Simulation summary

crystal & space group & system & functional & result \\
\hline
Ni$_4$CoY$_2$Ge$_3$ & No. 115 & - & PET-OMat-S (machine-learned potential) & lowest zone-center optical phonon frequency (negative if imaginary) 79.37 1/cm \\
Rb3KZn2Pb2 & Pm & -1.5% biaxial strain in the (001) plane & GLLB-SC & hole eff. mass (directional harmonic avg.) 1.492 m_0 \\